r²SCAN+rVV10 predicts that a tetragonal NbAs (001)/cubic Ag2O (100) junction has a minimum atom–atom distance between film and substrate of 2.00 angstrom and an interface dipole of 0.102 eV.
r²SCAN+rVV10 predicts that a hexagonal Re (0001)/ε-ZnO2H2 (010) junction has a minimum atom–atom distance between film and substrate of 2.17 angstrom and an interface dipole of 0.318 eV.
r²SCAN+rVV10 gives a cubic TiN (100)/β-Lu2Si2O7 (010) junction a minimum atom–atom distance between film and substrate of 2.24 angstrom and an interface dipole of 0.545 eV.
r²SCAN+rVV10 gives a rock-salt NdSb (100)/cubic KCl (100) junction, lattice match 2 a minimum atom–atom distance between film and substrate of 3.12 angstrom and an interface dipole of 1.12 eV.
r²SCAN+rVV10 gives a tetragonal BaZrN2 (001)/cubic Si (100) junction a minimum atom–atom distance between film and substrate of 1.71 angstrom and an interface dipole of -2.67 eV.
r²SCAN+rVV10 gives a cubic LaRh2 (111)/hexagonal MoS2 (0001) junction a minimum atom–atom distance between film and substrate of 2.36 angstrom and an interface dipole of -1.77 eV.
r²SCAN+rVV10 gives a bcc Ta (110)/orthorhombic AlInN2 (100) [wurtzite (11-20)] junction, lattice match 2 a minimum atom–atom distance between film and substrate of 1.96 angstrom and an interface dipole of 1.51 eV.
r²SCAN+rVV10 predicts that a fcc Ag (111)/tetragonal RbAlF4 (001) junction has a minimum atom–atom distance between film and substrate of 3.45 angstrom and an interface dipole of 0.483 eV.
r²SCAN+rVV10 predicts that a TiSi2 (010) (Cmcm)/orthorhombic Sr3P4 (110) junction has a minimum atom–atom distance between film and substrate of 2.48 angstrom.
r²SCAN+rVV10 predicts that a cubic Fe (110)/cubic K2SiF6 (110) junction has a minimum atom–atom distance between film and substrate of 2.21 angstrom and an interface dipole of 1.30 eV.
r²SCAN+rVV10 predicts that a fcc Au (111)/hexagonal ZnS (0001)A [4H polytype] junction has a minimum atom–atom distance between film and substrate of 2.35 angstrom and an interface dipole of -0.188 eV.
r²SCAN+rVV10 gives P4/mmm TiAlN2(001) [rock salt (100)] on Pnma BaI2(100) a minimum atom–atom distance between film and substrate of 2.98 angstrom and an interface dipole of -1.56 eV.
r²SCAN+rVV10 gives a cubic LaSb (100)/cubic BaS (100) junction a minimum atom–atom distance between film and substrate of 3.11 angstrom and an interface dipole of 1.48 eV.
r²SCAN+rVV10 predicts that a L12 VIr3 (100)/pyrochlore Ca2Ta2O7 (100) junction has a minimum atom–atom distance between film and substrate of 1.76 angstrom and an interface dipole of -0.0467 eV.
r²SCAN+rVV10 predicts that a δ-NbN (100)/cubic CsBr (100) junction has a minimum atom–atom distance between film and substrate of 2.83 angstrom and an interface dipole of -0.0325 eV.
r²SCAN+rVV10 gives Fm-3m Au(111) on I4/mcm Ba3SiO5(112) a minimum atom–atom distance between film and substrate of 3.15 angstrom and an interface dipole of 2.60 eV.
r²SCAN+rVV10 predicts that a hexagonal Ti2InN (0001)/hexagonal SrIn2P2 (0001) junction, lattice match 2 has a minimum atom–atom distance between film and substrate of 2.60 angstrom and an interface dipole of 0.584 eV.
r²SCAN+rVV10 predicts that a cubic ScPt (110)/trigonal Si3N4 (10-10) junction has a minimum atom–atom distance between film and substrate of 2.03 angstrom and an interface dipole of -0.727 eV.
r²SCAN+rVV10 gives I4/mmm In(001) on F-43m YPtSb(100) a minimum atom–atom distance between film and substrate of 2.82 angstrom and an interface dipole of 0.212 eV.
r²SCAN+rVV10 gives a CsCl-type NdHg (100)/trigonal CaCd2As2 (0001) junction, lattice match 2 a minimum atom–atom distance between film and substrate of 3.03 angstrom and an interface dipole of -0.109 eV.
r²SCAN+rVV10 predicts that a tetragonal Sn (101)/cubic Dy2O3 (110) junction has a minimum atom–atom distance between film and substrate of 2.16 angstrom and an interface dipole of 1.93 eV.
r²SCAN+rVV10 gives a cubic RbGeI3 (110)/cubic Si (100) junction, lattice match 2 a minimum atom–atom distance between film and substrate of 2.49 angstrom and an interface dipole of 0.610 eV.
r²SCAN+rVV10 predicts that a C15 ScNi2 (100)/tetragonal HfO2 (100) junction, lattice match 3 has a minimum atom–atom distance between film and substrate of 2.06 angstrom and an interface dipole of 0.661 eV.
r²SCAN+rVV10 predicts that a fcc Au (111)/orthorhombic GeSe (100) junction has a minimum atom–atom distance between film and substrate of 2.60 angstrom and an interface dipole of 0.683 eV.
r²SCAN+rVV10 predicts that a cubic Nb3Ge (100)/hexagonal BeO (10-10) junction has a minimum atom–atom distance between film and substrate of 2.17 angstrom and an interface dipole of 0.309 eV.
r²SCAN+rVV10 gives a cubic K2Pt (111)/cubic Si (100) junction a minimum atom–atom distance between film and substrate of 2.29 angstrom and an interface dipole of -3.06 eV.
r²SCAN+rVV10 gives a fcc Au (110)/cubic Rb2O (111) junction a minimum atom–atom distance between film and substrate of 3.33 angstrom and an interface dipole of 3.38 eV.
r²SCAN+rVV10 gives a hexagonal Mo2GaC (0001)/cubic Ge (111) junction a minimum atom–atom distance between film and substrate of 2.50 angstrom and an interface dipole of -0.0525 eV.
r²SCAN+rVV10 gives an anti-ThCr2Si2-type La2BiO2 (101)/cubic ZrO2 (111) junction a minimum atom–atom distance between film and substrate of 1.92 angstrom and an interface dipole of -1.58 eV.
r²SCAN+rVV10 gives P4/mmm TiAlN2(001) [rock salt (100)] on P41212 TeO2(101) a minimum atom–atom distance between film and substrate of 1.86 angstrom and an interface dipole of -1.98 eV.
r²SCAN+rVV10 predicts that a tetragonal TiAl (101)/cubic BaSe (100) junction has a minimum atom–atom distance between film and substrate of 2.59 angstrom and an interface dipole of 2.09 eV.
r²SCAN+rVV10 gives a marcasite-type NiSb2 (101)/tetragonal Ba2ZnN2 (001) junction a minimum atom–atom distance between film and substrate of 3.53 angstrom and an interface dipole of 2.92 eV.